## SrCaMg2F8 in I-4
r2SCAN results
remark: elastically unstable
elastic constant (C11): 116 GPa
elastic constant (C12): 65.1 GPa
elastic constant (C13): 40.3 GPa
elastic constant (C33): 105 GPa
elastic constant (C44): 19.1 GPa
elastic constant (C66): -9.3 GPa

## YZr<sub>4</sub>O<sub>9</sub> in No. 1
r2SCAN results
elastic constant (C24): 9.1 GPa
elastic constant (C25): 12.4 GPa
elastic constant (C26): -28.1 GPa
elastic constant (C34): -17.8 GPa
elastic constant (C35): 9.0 GPa
elastic constant (C36): 9.3 GPa

## CaAg<sub>10</sub>Zn<sub>2</sub> in No. 69
r2SCAN results
elastic constant (C44): 39.6 GPa
elastic constant (C55): 19.1 GPa
elastic constant (C66): 19.1 GPa

## C<sub>15</sub>H<sub>24</sub>N<sub>2</sub>O<sub>4</sub> in No. 1
r²SCAN+rVV10 results
elastic constant (C24): -0.2 GPa
elastic constant (C25): -2.1 GPa
elastic constant (C26): 4.9 GPa
elastic constant (C34): 0.8 GPa
elastic constant (C35): 0.2 GPa
elastic constant (C36): -0.1 GPa